[HSE06 on r2SCAN geometries] InAlP2 (P-4m2) with Si on 6.25% of the Al sites (6.8×10²⁰ cm⁻³), ordered alloy, periodic array of neutral dopants, at the undoped r2SCAN lattice, no spin-orbit coupling (remark: this method missed its lab check): optical effective mass (undoped host with as many electrons in rigid bands) = 0.430 m_e, unscreened plasma energy (undoped host with as many electrons in rigid bands) = 1.48 eV
[HISS] an N dangling bond (backed by two Si and one Ga) with added F near the interface of Si3N4 on the polar faces of Al0.25Ga0.75N, 1.3 Å into the amorphous Si3N4 from interface 1, the metal face, (0001), of Al0.25Ga0.75N against Si3N4 (remark: one site in one model; the site was built around H, so may be tight; a lower structure may be missing; the passivant also bonds to other atoms; not checked against measurements): binding energy (positive if bound) relative to a free F atom (Fermi level at the VBM of Al0.25Ga0.75N) = 0.24 eV
[r2SCAN] amorphous In-Ga oxide (In:Ga = 1:2), In atom (with a share of the trapped electrons; neighbours O at 2.13, 2.18, 2.23, 2.25 and 2.55 Å; nearest metal In at 2.86 Å; 4.11 Å from the defect) at an O vacancy holding one H (charge -1; as H on metal; the missing O was bonded to 3 Ga; nearest metals Ga at 1.9 Å, Ga at 2.1 Å, Ga at 2.4 Å, Ga at 2.7 Å and Ga at 3.4 Å) (remark: a learned potential made the glass; it may ionize in a larger cell; metals trap two of the electrons, and in HSE06 such forms are almost never as stable as charge +1): gain of s electrons in the atom's sphere (relative to the same atom without the defect) = 0.08
[HSE06 on r2SCAN geometries] Ge (Fd-3m), interstitial Co at the 30° Shockley partial, Burgers vector 1/6⟨112⟩, line along ⟨110⟩, glide plane (111), core structure: glide set, with its core atoms paired along the line, one defect per 16.1 Å of line (remark: the same calculation in r2SCAN missed its lab check in Si; an electronic state is unsure): binding energy to the dislocation (positive if they attract, Fermi level 0.11 eV above the valence band) = 0.23 eV, binding energy to the dislocation (positive if they attract, Fermi level 0.61 eV above the valence band) = 0.26 eV
[PBEsol] Rh_5/SiO2(101) (α-cristobalite, 4.9 NH2 nm⁻²), lowest form found, unreacted with the surface (remark: the same calculation in r2SCAN+rVV10 missed its lab check; rests on an intact structure that is metastable against reacting with the surface; the surface is metastable, as it has a lower form): energy to split into adsorbed clusters of 3 and 2 atoms = 1.79 eV
[HSE06] zinc-blende InP (F-43m), Bi on In's site, net spin 0 μB at charge +2 and 1 μB at charge +1 (remark: such energies were too low in their lab check): vertical emission energy if radiative (electron capture at charge +2) = 0.84 eV, vertical photoionization energy (electron release from charge +1) = 1.25 eV, vertical emission energy if radiative (hole capture at charge +1) = 0.10 eV, vertical photoionization energy (hole release from charge +2) = 0.51 eV
[optB88-vdW//rev-vdW-DF2] the reaction Al(CH3)3* → Al(CH3)2* + CH3* on Al/Rh-terminated RhAl(110) precovered with 3.0 PF3 per nm², 1.01 nm² cell (remark: the same calculation in rev-vdW-DF2 missed its lab check on clean surfaces' barriers): reverse activation barrier from the separately adsorbed products = 0.39 eV, energy of the transition state relative to the gas-phase reactant = -1.19 eV
[HSE06 on r2SCAN geometries] amorphous indium-zinc oxide (1:2 In:Zn), O atom (bonded to 1 In and 3 Zn at 1.95 to 2.28 Å), defect-free, quenched sample 3 (remark: such values missed their lab check; a learned potential made the glass): quadrupole coupling C_Q of ¹⁷O = 3.62 MHz